At the PBEsol level, FePt$_3$Ni$_8$ (P2/m) shows an E$_{form}$ of -0.10 eV atom⁻¹.
At the PBEsol level, HfTiCu (Cmmm) shows an E$_{form}$ of -0.11 eV atom⁻¹.
At the MACE-MPA-0 (machine-learned potential) level, LaIn$_2$BiSe$_4$ (P2/m) shows an E$_{form}$ of -0.86 eV atom⁻¹.
At the PBEsol level, Pb$_3$CdS$_3$Se (R3m) shows an E$_{form}$ of -0.53 eV atom⁻¹.
At the PET-OMat-S (machine-learned potential) level, Rb$_2$TlLuCl$_6$ (P4/mmm) shows an E$_{form}$ of -1.95 eV atom⁻¹.
At the LDA level, LaIrPtSi2 (P4/nmm) (remark: doubtful: it includes the strain energy of another functional's geometry) shows an E$_{form}$ of -1.14 eV atom⁻¹.
At the MACE-MPA-0 (machine-learned potential) level, Ti$_2$Ni$_{12}$Si$_7$ (P$\bar{3}$) shows an E$_{form}$ of -0.59 eV atom⁻¹.
According to r²SCAN, ZrCuSi (P6$_3$/mmc) has an E$_{form}$ of -0.68 eV atom⁻¹.
At the MACE-MPA-0 (machine-learned potential) level, NaTlMnH$_6$ (F$\bar{4}$3m) (remark: not the ground state) shows an E$_{form}$ of 0.07 eV atom⁻¹.
According to PET-OMat-S (machine-learned potential), Ga$_3$Sc$_2$In$_2$N$_7$ (I4/mmm) has an E$_{form}$ of -0.44 eV atom⁻¹.
According to PET-OMat-S (machine-learned potential), In$_7$GaP$_2$As$_6$ (Pmm2) has an E$_{form}$ of -0.24 eV atom⁻¹.
At the HSE06 level, BaYBS$_4$ (C2/m) shows an E$_{form}$ of -1.68 eV atom⁻¹.
At the HSE06 level, Ni3AgCu2Au2 (R3m) (remark: doubtful: it includes the strain energy of another functional's geometry) shows an E$_{form}$ of 0.18 eV atom⁻¹.
At the r²SCAN level, Lu$_4$FeZn$_3$ (P4/mmm) shows an E$_{form}$ of -0.22 eV atom⁻¹.
At the r²SCAN level, Cs$_2$TeO$_2$F$_4$ (I4/mmm) shows an E$_{form}$ of -2.29 eV atom⁻¹.
According to HSE06, CaRuPtSi2 (I-4m2) (remark: doubtful: it includes the strain energy of another functional's geometry) has an E$_{form}$ of -0.99 eV atom⁻¹.
According to PET-OMat-S (machine-learned potential), W3VCrN5 (R3m) (remark: not the ground state) has an E$_{form}$ of -0.25 eV atom⁻¹.
According to LDA, Cu2CrSe4 (P-42m) (remark: doubtful: it includes the strain energy of another functional's geometry) has an E$_{form}$ of -0.22 eV atom⁻¹.
According to r²SCAN, Pt$_3$Rh$_2$Al (Cmmm) has an E$_{form}$ of -0.41 eV atom⁻¹.
According to r²SCAN, MgZr3N (Pm-3m) has an E$_{form}$ of -0.83 eV atom⁻¹.
According to r²SCAN+rVV10, OsPt$_4$Ni$_3$ (I4/mmm) has an E$_{form}$ of 0.01 eV atom⁻¹.
According to PET-OMat-S (machine-learned potential), PdPtCu$_4$Zn$_6$ (I4/mmm) has an E$_{form}$ of -0.24 eV atom⁻¹.
At the PET-OMat-S (machine-learned potential) level, VCr$_2$ (P2$_1$/m) shows an E$_{form}$ of -0.04 eV atom⁻¹.
At the r²SCAN level, Cu$_5$Pb (C2/m) shows an E$_{form}$ of 0.17 eV atom⁻¹.
At the PBEsol level, Co8Pt (I4/mmm) shows an E$_{form}$ of 0.00 eV atom⁻¹.
At the PBEsol level, Fe$_2$Pt$_2$Ni$_5$ (C2/m) shows an E$_{form}$ of -0.04 eV atom⁻¹.
According to SevenNet-l3i5 (machine-learned potential), CrIn$_{12}$ (Im$\bar{3}$) (remark: not the ground state) has an E$_{form}$ of 0.06 eV atom⁻¹.
According to r²SCAN, Mo$_6$SnPb (P4/mmm) has an E$_{form}$ of 0.46 eV atom⁻¹.
At the optB88-vdW level, BaSr$_2$CaTe$_4$ (P2/m) (remark: doubtful: it includes the strain energy of another functional's geometry) shows an E$_{form}$ of -1.82 eV atom⁻¹.
According to OFR2, TlSnBi (R3m) (remark: doubtful: it includes the strain energy of another functional's geometry) has an E$_{form}$ of 0.04 eV atom⁻¹.
At the PBEsol level, Ta$_4$VC$_4$ (I4/m) shows an E$_{form}$ of -0.66 eV atom⁻¹.
At the PBEsol level, Mg$_2$Zn$_2$SSe$_3$ (P$\bar{4}$2$_1$m) shows an E$_{form}$ of -0.97 eV atom⁻¹.